{"formula": "ZnCo₃Mg₂", "sg": "R3̄m", "xc": "DFT (r2SCAN)", "saturation magnetisation μ_0M_s [T]": 0.59, "DOS spin polarization at EF [%]": -37}
{"formula": "ZrNiRhIr", "sg": "Pmmm", "xc": "DFT (r2SCAN)", "saturation magnetisation μ_0M_s [T]": 0.12, "DOS spin polarization at EF [%]": 23}
{"formula": "PaPb₃Na₂Se₆", "sg": "C2/m", "xc": "r2SCAN+rVV10", "saturation magnetisation μ_0M_s [T]": 0.035}
{"formula": "Co₂₅Si₉", "sg": "P3̄", "xc": "DFT (r2SCAN)", "saturation magnetisation μ_0M_s [T]": 0.94, "DOS spin polarization at EF [%]": -45}
{"formula": "PtNiMnTa", "sg": "Pmmm", "xc": "DFT (r2SCAN)", "saturation magnetisation μ_0M_s [T]": 0.41, "DOS spin polarization at EF [%]": -85}
{"formula": "IrFeHf₂", "sg": "Fm3̄m", "xc": "DFT (r2SCAN)", "saturation magnetisation μ_0M_s [T]": 0.18, "DOS spin polarization at EF [%]": 67}
{"formula": "ordered La₃In₀.₅Al₀.₅", "sg": "P4/mmm", "xc": "DFT (r2SCAN)", "saturation magnetisation μ_0M_s [T]": 0.050, "DOS spin polarization at EF [%]": 14}
{"formula": "YCeNa₂Se₄", "sg": "P2/m", "xc": "r2SCAN+rVV10", "saturation magnetisation μ_0M_s [T]": 0.055}
{"formula": "YRu3Si2", "sg": "P6/mmm", "xc": "DFT (r2SCAN)", "saturation magnetisation μ_0M_s [T]": 0.12, "DOS spin polarization at EF [%]": -22}
{"formula": "Pt₃MnSr₂Sb₄", "sg": "P4̄m2", "xc": "DFT (r2SCAN)", "saturation magnetisation μ_0M_s [T]": 0.20, "DOS spin polarization at EF [%]": -12}
{"formula": "NiZn₂TeO₆", "sg": "C2/c", "xc": "r2SCAN+U", "saturation magnetisation μ_0M_s [T]": 0.21}
{"formula": "Co₄MgY", "sg": "F4̄3m", "xc": "DFT (r2SCAN)", "saturation magnetisation μ_0M_s [T]": 0.75, "DOS spin polarization at EF [%]": -65}
{"formula": "UGd₂S₅", "sg": "Pnma", "xc": "DFT (r2SCAN)", "saturation magnetisation μ_0M_s [T]": 0.13}
{"formula": "Cs2YMg3F12", "sg": "R-3m", "xc": "DFT (r2SCAN)", "saturation magnetisation μ_0M_s [T]": 0.039, "DOS spin polarization at EF [%]": -100}
{"formula": "Ba6AgGa2", "sg": "Immm", "xc": "DFT (r2SCAN)", "saturation magnetisation μ_0M_s [T]": 0.039, "DOS spin polarization at EF [%]": 2}
{"formula": "Ni₃CrCa₂P₄", "sg": "P4̄m2", "xc": "DFT (r2SCAN)", "saturation magnetisation μ_0M_s [T]": 0.21, "DOS spin polarization at EF [%]": 49}